vacant O site in amorphous In–Zn oxide (In:Zn = 1:1) was studied in HSE (remark: a learned potential made the glass; not checked against measurements; the RPA puts such levels lower in energy; leaves out sites that trap nothing; some of its traps are shallow in r2SCAN, and may ionise in a larger cell), where its standard deviation among sites of the thermodynamic charge transition level (+2/0) equals 0.37 eV, its σ[ε(+2/0)] over sites, any downhill hops included for each charge state equals 0.31 eV and its inter-site standard deviation of the ε(+2/0) transition level, same-site charge states equals 0.27 eV. Within CCSD(T)//ωB97X-D3(BJ), the gas-phase dissociation W(CO)3 → W(CO)2 + CO (remark: not checked against measurements) is found to have a BDE at 0 K of 2.77 eV. Within PBEsol on HSE06 geometries, substitutional silicon on the zirconium site (SiZr) in monoclinic zirconium oxide (space group P21/c) (charge +1, spin 1/2, about C1 symmetry, nucleus: Zr with 7 O at 2.08 to 2.19 Å, 2.08 Å from the atom with the most spin) is found to have an e²qQ/h (⁹¹Zr) of -37.3 MHz and a Voronoi atomic spin population ρ of -0.017 electrons. Within r²SCAN, carbon at an interstitial site complexed with an aluminum substitutional (C_i–Al_Si) in diamond cubic elemental silicon (space group Fd-3m) (charge 0, C2v symmetry, local vibrational mode: the 3rd highest of 3) is found to have a ν_harm of 534 cm-1 and a harmonic vibrational frequency (64-site supercell, single k-point) of 538 cm-1. Al on the Hf sublattice at the 180° domain boundary on (010) in polar orthorhombic HfO2 (Pca2_1, No. 29) (tetragonal motif maintained across the boundary, polar layers not offset, defect with charge -1 at (0, 0, 0) in the paraelectric parent cell, 53 Å² of boundary per defect, boundary motion via O ions shifting inside their own cation tetrahedra) was studied in LDA on r2SCAN+rVV10 geometries (remark: not checked against measurements), where its clean-wall barrier for an equal wall area equals 0.191 eV. Within r2SCAN molecular dynamics, one impact of a neutral 75 eV Ar atom on clean (-111) surface of monoclinic HfO2 (incident along the normal, aimed at a point 0.1 Å from the highest Hf atom, on a line that passes 1.69 Å from O at the top and 0.10 Å from Hf 0.9 Å below the top, slab at 0 K, depths below the host's highest atom, negative above it) (remark: the pseudopotentials make the closest collision's repulsion too high; one trajectory, not a mean) is found to have a slab kinetic energy at 20.8 fs of 23.38 eV, a slab kinetic energy at 27.3 fs of 39.72 eV, a slab kinetic energy at 32.6 fs of 37.16 eV, a slab kinetic energy at 37.8 fs of 34.87 eV, a slab kinetic energy at 43 fs of 32.74 eV and a slab kinetic energy at 84.2 fs of 17.98 eV. SiI4* → SiI3* + I* on Si-terminated tetragonal MoSi2(112) with 7.3 preadsorbed Si atoms/nm² (supercell area of 1.24 nm²) was studied in RPBE//rev-vdW-DF2 (remark: not checked against measurements; the surface itself rearranges; the layer rearranges into a lower form than its reference; the search may have missed a lower arrangement of the layer), where its surface reaction energy ΔE, each adsorbate in its own cell equals -1.16 eV. Within transition-state theory on RPBE with r2SCAN+rVV10's prefactor, a Co monomer on Cu(100) (remark: the same calculation in r2SCAN+rVV10 missed its lab check on barriers) is found to have a jump rate per path along the easiest diffusion direction at 25 °C of 780 s⁻¹, a jump rate per path along the easiest diffusion direction at 100 °C of 68000 s⁻¹, a jump rate per path along the easiest diffusion direction at 250 °C of 1.1e+07 s⁻¹ and a jump rate per path along the easiest diffusion direction at 400 °C of 1.9e+08 s⁻¹.